Computed values

According to ωB97M-V/SMD//B3LYP-D4, the fourth transition state in the aqueous cleavage of the Ge-N bond of Ge(OH)3-NHGeH3 (a cluster model of germanium oxynitride) by H2O2 (keeping its O-O bond) (3 further explicit waters, etchant at 1 mol/L, associative path; at this point: Ge-N breaks) has a WBI of the Ge–N bond to the leaving group of 0.10, an IAO charge on the central Ge atom of 1.75 e and an IAO partial charge of the leaving nitrogen atom of -0.94 e.